Calculated properties

We ran a collision-limit estimate on ωB97M-V//PBE0-D3(BJ) on the gas-phase reaction W(tBu)Cl5 → WCl5 + tBu (remark: not checked against measurements; unsure, as CCSD(T) disagrees; spin-orbit coupling is treated only roughly; at the collision or kT/h limit) and found that its log10 k∞ (s⁻¹), upper bound, 200 °C is 13.0. When the gas-phase reaction AuMe3(PEt3) → AuMe3 + PEt3 is calculated with a collision-limit estimate on PBE0-D3(BJ) (remark: not checked against measurements), the log10 k∞ (s⁻¹), upper bound, 200 °C is -1.4, the log10 k∞ (s⁻¹), upper bound, 300 °C is 2.3 and the log10 k∞ (s⁻¹), upper bound, 400 °C is 4.8. We ran a collision-limit estimate on CCSD(T)//PBE0-D3(BJ) on the gas-phase reaction WCl2 → WCl + Cl (remark: not checked against measurements; a ground state's spin is unsure) and found that its log10 k∞ (s⁻¹), upper bound, 200 °C is -32.0, its log10 k∞ (s⁻¹), upper bound, 300 °C is -23.7 and its log10 k∞ (s⁻¹), upper bound, 400 °C is -17.8. We ran a collision-limit estimate on PBE0-D3(BJ) on the gas-phase reaction Fe(C2H4)(CO)4 → Fe(C2H4)(CO)3 + CO (remark: not checked against measurements; a ground state's spin is unsure) and found that its log10 k∞ (s⁻¹), upper bound, 200 °C is 4.3, its log10 k∞ (s⁻¹), upper bound, 300 °C is 7.0 and its log10 k∞ (s⁻¹), upper bound, 400 °C is 8.9. When the gas-phase reaction GaCl3(OMe2) → GaCl3 + Me2O is calculated with a collision-limit estimate on ωB97M(2)//PBE0-D3(BJ) (remark: not checked against measurements), the log10 k∞ (s⁻¹), upper bound, 200 °C is 6.2, the log10 k∞ (s⁻¹), upper bound, 300 °C is 8.2 and the log10 k∞ (s⁻¹), upper bound, 400 °C is 9.6. We ran a collision-limit estimate on ωB97M-V//PBE0-D3(BJ) on the gas-phase reaction [ZnCl(NEt2)]2 → 2 ZnCl(NEt2) (remark: not checked against measurements; unsure, as CCSD(T) disagrees) and found that its log10 k∞ (s⁻¹), upper bound, 200 °C is 1.3, its log10 k∞ (s⁻¹), upper bound, 300 °C is 4.5 and its log10 k∞ (s⁻¹), upper bound, 400 °C is 6.8. When the gas-phase reaction YCl2(OMe) → YCl2 + OMe is calculated with a collision-limit estimate on ωB97M(2)//PBE0-D3(BJ) (remark: not checked against measurements), the log10 k∞ (s⁻¹), upper bound, 200 °C is -36.3, the log10 k∞ (s⁻¹), upper bound, 300 °C is -26.9 and the log10 k∞ (s⁻¹), upper bound, 400 °C is -20.3. When the gas-phase reaction BMe2I → BMe2 + I is calculated with a collision-limit estimate on PBE0-D3(BJ) (remark: not checked against measurements), the log10 k∞ (s⁻¹), upper bound, 200 °C is -22.1, the log10 k∞ (s⁻¹), upper bound, 300 °C is -15.3 and the log10 k∞ (s⁻¹), upper bound, 400 °C is -10.6.